First-principles data

Crystal	Case	Theory	Remark	Result
amorphous phase of In-Ga-Zn-O with 2:1:3 cation stoichiometry	Zn atom (bonded to 4 O; to 5 O without the defect; 2.39 Å from the defect) at an O vacancy (charge 0; the missing O was bonded to 1 In and 2 Zn; nearest metals In at 1.2 Å, Zn at 2.3 Å, Zn at 2.4 Å, In at 3.0 Å and Zn at 3.1 Å)	r²SCAN	such values missed their lab check; a learned potential made the glass; includes a lasting rearrangement of the glass	quadrupole coupling C_Q of ⁶⁷Zn 49.7 MHz; field-gradient asymmetry η 0.60
amorphous phase of In-Ga-Zn-O with 1:3:6 cation stoichiometry	Zn atom (bonded to 5 O; 3.78 Å from the defect) at an O vacancy (charge 0; the missing O was bonded to 1 In, 1 Ga and 2 Zn; nearest metals Ga at 1.7 Å, Zn at 1.7 Å, Zn at 1.9 Å, In at 2.8 Å and Ga at 3.5 Å)	HSE06 on r²SCAN geometries	such values missed their lab check; a learned potential made the glass	quadrupole coupling C_Q of ⁶⁷Zn 14.2 MHz
InGaZnO4 quenched into the amorphous state at 3 K ps⁻¹	Zn atom (bonded to 4 O; 3.02 Å from the defect) at interstitial H (charge +1; as a hydroxyl; nearest metals Zn at 2.5 Å, Zn at 2.6 Å, In at 2.7 Å, Zn at 2.9 Å and Zn at 3.0 Å)	LAK on r²SCAN geometries	such values missed their lab check; a learned potential made the glass	quadrupole coupling C_Q of ⁶⁷Zn 26.2 MHz
amorphous InZnO_x (In/Zn = 1/5)	Zn atom (bonded to 5 O; 2.34 Å from the defect) at interstitial H (charge -1; as a hydroxyl; nearest metals Zn at 2.3 Å, Zn at 2.3 Å, In at 2.5 Å, Zn at 2.6 Å and Zn at 2.6 Å)	HSE06 on r²SCAN geometries	such values missed their lab check; a learned potential made the glass; it may ionize in a larger cell; metals trap two of the electrons, and in HSE06 such forms are almost never as stable as charge +1; includes a lasting rearrangement of the glass	quadrupole coupling C_Q of ⁶⁷Zn 15.6 MHz
amorphous phase of In-Ga-Zn-O with 1:1:2 cation stoichiometry	Zn atom (bonded to 5 O at 2.05 to 2.10 Å), quenched structure 6, no defects	HSE06 on r²SCAN geometries	such values missed their lab check; a learned potential made the glass	quadrupole coupling C_Q of ⁶⁷Zn 19.0 MHz
amorphous phase of In-Ga-Zn-O with 1:1:4 cation stoichiometry	Zn atom (bonded to 4 O at 1.92 to 2.09 Å), quenched structure 1, no defects	LAK on r²SCAN geometries	such values missed their lab check; a learned potential made the glass	quadrupole coupling C_Q of ⁶⁷Zn 20.4 MHz
amorphous In-Ga-Zn oxide (In:Ga:Zn = 3:1:1)	Zn atom (bonded to 4 O; 2.50 Å from the defect) at interstitial H (charge -1; as H on metal; nearest metals Zn at 1.7 Å, In at 1.9 Å, Zn at 2.5 Å, Ga at 3.0 Å and In at 3.1 Å)	r²SCAN	such values missed their lab check; a learned potential made the glass; usually not the lowest form at this charge	quadrupole coupling C_Q of ⁶⁷Zn -17.9 MHz; field-gradient asymmetry η 0.48
amorphous Ga-Zn oxide (Ga:Zn = 1:2)	Zn atom (bonded to 3 O; to 4 O without the defect; 2.80 Å from the defect) at an O vacancy holding two H (charge +2; as one H on metal and a hydroxyl; the missing O was bonded to 1 Ga and 3 Zn; nearest metals Ga at 1.9 Å, Zn at 1.9 Å, Zn at 2.1 Å, Zn at 2.8 Å and Zn at 3.3 Å)	HSE06 on r²SCAN geometries	such values missed their lab check; a learned potential made the glass; the sign means little, as η is near 1	quadrupole coupling C_Q of ⁶⁷Zn -44.0 MHz
amorphous phase of In-Ga-Zn-O with 5:1:6 cation stoichiometry	Zn atom (bonded to 4 O; 3.48 Å from the defect) at an O vacancy (charge 0; the missing O was bonded to 2 In and 1 Ga; nearest metals Ga at 1.5 Å, In at 1.8 Å, Zn at 3.2 Å, In at 3.3 Å and Zn at 3.4 Å)	r²SCAN	such values missed their lab check; a learned potential made the glass; includes a lasting rearrangement of the glass	quadrupole coupling C_Q of ⁶⁷Zn -20.4 MHz; field-gradient asymmetry η 0.35
amorphous phase of In-Ga-Zn-O with 2:1:2 cation stoichiometry	Zn atom (bonded to 3 O; to 4 O without the defect; 2.66 Å from the defect) at an O vacancy (charge +2; the missing O was bonded to 1 In and 3 Zn; nearest metals Zn at 1.8 Å, Zn at 2.7 Å, In at 3.1 Å, Zn at 3.5 Å and Ga at 3.6 Å)	LAK on r²SCAN geometries	such values missed their lab check; a learned potential made the glass; includes a lasting rearrangement of the glass	quadrupole coupling C_Q of ⁶⁷Zn 48.0 MHz
amorphous InZnO_x (In/Zn = 1/3)	Zn atom (bonded to 4 O; 3.86 Å from the defect) at an O vacancy (charge 0; the missing O was bonded to 2 In and 1 Zn; nearest metals Zn at 1.6 Å, In at 1.9 Å, In at 2.3 Å, Zn at 2.7 Å and Zn at 3.1 Å)	r²SCAN	such values missed their lab check; a learned potential made the glass; it may ionize in a larger cell	quadrupole coupling C_Q of ⁶⁷Zn -20.4 MHz; field-gradient asymmetry η 0.65
amorphous In-Ga-Zn oxide (In:Ga:Zn = 5:1:3)	Zn atom (bonded to 4 O and 1 H; to 4 O without the defect; 1.87 Å from the defect) at interstitial H (charge -1; as H on metal; nearest metals In at 1.8 Å, Zn at 1.9 Å, In at 2.3 Å, Ga at 2.5 Å and Zn at 3.4 Å)	LAK on r²SCAN geometries	such values missed their lab check; a learned potential made the glass; usually not the lowest form at this charge; the sign means little, as η is near 1	quadrupole coupling C_Q of ⁶⁷Zn -13.0 MHz
amorphous phase of In-Ga-Zn-O with 1:3:2 cation stoichiometry	Zn atom (bonded to 5 O; 3.56 Å from the defect) at an O vacancy (charge +2; the missing O was bonded to 1 In, 1 Ga and 2 Zn; nearest metals In at 2.4 Å, Zn at 2.5 Å, Zn at 2.8 Å, Ga at 3.0 Å and Ga at 3.3 Å)	HSE06 on r²SCAN geometries	such values missed their lab check; a learned potential made the glass	quadrupole coupling C_Q of ⁶⁷Zn 17.1 MHz
amorphous In-Ga-Zn oxide (In:Ga:Zn = 10:1:1)	Zn atom (bonded to 5 O; 2.27 Å from the defect) at an O vacancy holding two H (charge 0; as two H on metals; the missing O was bonded to 3 In and 1 Zn; nearest metals In at 2.1 Å, In at 2.2 Å, Zn at 2.3 Å, In at 3.1 Å and In at 3.2 Å)	LAK on r²SCAN geometries	such values missed their lab check; a learned potential made the glass	quadrupole coupling C_Q of ⁶⁷Zn 20.8 MHz